DFT results

Ca incorporated on the Hf sublattice next to Ta incorporated on the Hf sublattice in m-HfO2 (charge 0, spin 1/2, about C1 symmetry, nucleus: Hf with 7 O at 1.97 to 2.38 Å, 2.11 Å from the atom with the most spin) was studied in DD-PBE0 on HSE06 geometries (remark: this charge is never the stable one), where its net unpaired spin inside the atomic Voronoi polyhedron equals -0.012 electrons. S incorporated on the O sublattice next to a vacancy on the O sublattice in α-quartz SiO2 (charge -1, spin 1/2, about C1 symmetry, nucleus: Si with 2 O at 1.66 to 1.69 Å, 1 S at 2.15 Å and 1 Si at 2.37 Å, with the most spin) was studied in PBEsol on HSE06 geometries (remark: a lower, rearranged state exists), where its net unpaired spin inside the atomic Voronoi polyhedron equals 0.312 electrons.